With r2SCAN+D3(BJ), we obtain for SeOI2 in P21/c, No. 14 (under 1 GPa pressure) a calculated bandgap energy of 1.52 eV.
With SG4, we obtain for Y4SeS2 in R-3m, No. 166 a density of states N(E) averaged over approximately EF ± 0.2 eV of 0.554 states/eV per atom.
Calculations on C6H4S4 in P21/c, No. 14 with optB88-vdW yield a calculated bandgap energy of 1.28 eV.
Calculations on zinc-blende BeS in F-43m (-0.75% biaxial strain in the (111) plane) with optPBE-vdW yield a harmonic average of the effective mass of holes over crystal directions of 0.490 m₀, a total energy per atom referenced to zero strain of 1.225 meV atom⁻¹ and an avg. in-plane stress (+ = tension) of -1.740 GPa.